Computed values

We ran r²SCAN+U on GaTaVO6 (gallium tantalum vanadium oxide) (No. 102) and found that its formation energy from the elements is -2.66 eV/atom.
When Y3In5O12 (Ia-3d) is calculated with r²SCAN, the formation energy from the elements is -2.50 eV/atom.
When RbAg2IrCl8 (rubidium silver iridium chloride) (No. 2) is calculated with r²SCAN+rVV10, the formation energy from the elements is -0.93 eV/atom.
We ran r²SCAN+rVV10 on Ba8Rh2Au (C2/m) and found that its formation energy from the elements is -0.26 eV/atom.
We ran r²SCAN on Ca4Zr3TaN8 (calcium zirconium tantalum nitride) (No. 166) and found that its formation energy from the elements is -1.70 eV/atom.
When La2Rh4PtAs3 (P-4m2) is calculated with r²SCAN, the formation energy from the elements is -0.93 eV/atom.
When La2AgGaS5 (Cmc21) is calculated with r²SCAN, the formation energy from the elements is -1.64 eV/atom.
When TaVB (tantalum vanadium boride) (No. 62) is calculated with r²SCAN, the formation energy from the elements is -0.65 eV/atom.
We ran r²SCAN+U on MgCo2F6 (R3) and found that its formation energy from the elements is -2.77 eV/atom.
When Ag7ZnF12 (R-3) is calculated with r²SCAN, the formation energy from the elements is -1.36 eV/atom.
We ran r²SCAN on Y2Pd6Sn (P-3m1) and found that its formation energy from the elements is -0.78 eV/atom.
When intermetallic MoPdPt14 (No. 123) is calculated with r²SCAN, the formation energy from the elements is -0.10 eV/atom.
When Pd2SbTe (No. 187) is calculated with r²SCAN, the formation energy from the elements is -0.40 eV/atom.
We ran r²SCAN+U on Cu3Mn2F12·12H2O (No. 2) and found that its formation energy from the elements is -1.51 eV/atom.
We ran r²SCAN on Pd6InBi (P4/mmm) and found that its formation energy from the elements is -0.39 eV/atom.
When C2H14N2Nd2O16S4 (P21/c) is calculated with r²SCAN+rVV10, the formation energy from the elements is -1.38 eV/atom.